Simulation summary

## ordered WS$_{1.75}$Se$_{0.25}$ (space group P3m1, No. 156), I$_{\mathrm{S}}$ (site 1 of 7), 1 in 28
PBE results
remark: doubtful: it includes the strain energy of another functional's geometry
substitution energy: 2.64 eV